{"formula": "clean TiN(100)", "case": "reaction [C6H5O]* + Ru(tmm)(CO)3 → [C6H5O]Ru(tmm)(CO)2* + CO (Ru(tmm)(CO)3 = tricarbonyl(trimethylenemethane)ruthenium) at a full inhibitor layer of phenol (bound by phenol → C6H5O* + ½ H2; 5.6 per nm²), 1.78 nm² cell, gas at 10 Pa", "xc": "transition-state theory on optB88-vdW//r2SCAN+rVV10", "remark": "not checked against measurements; from a constrained structure, not a true saddle; other bonds change too; with estimated vibrations", "log10 of the rate constant of the reaction from the adsorbed state in s⁻¹ (250 °C)": -102.2}